Computed values

When Hg on Al's site in wurtzite AlN (space group P63mc) (charge +1, spin 1, about Cs symmetry, nucleus: Al with 4 N at 1.88 to 1.90 Å, 1.9 Å from the atom with the most spin) is calculated with PBEsol on HSE06 geometries (remark: the isotropic part lacks core polarization), the a_iso(²⁷Al) is -6.00 MHz and the b(²⁷Al) = (A∥ − A_iso)/2 is 0.43 MHz.